Computed values

crystal; case; functional; remark; energy of segregation from the same kind of site in bulk TiSi2 to the most stable site (negative if bound) [eV]
P substituting for Ti at the (113) twin boundary in C54 TiSi2; 1.4 solute atoms per nm², with a the shortest axis and c the longest; RPBE; not checked against measurements; -2.15